Crystal; Space group; Case; Theory; Work function [eV]
Ga; -; (010) film, about 12 Å thick, with Al for the outermost Ga; hybrid DFT (HSE06); 4.38
tetragonal Ag5 Zr1(110) surface; #123; 4.1 Å film; r²SCAN+SOC; 3.99
rhombohedral S2 Sc3(11-20) surface; #166; 7.1 Å film; hybrid DFT (HSE06); 3.01
orthorhombic Cr1 V3(010) surface; #71; 8.3 Å film; DFT (r2SCAN); 4.82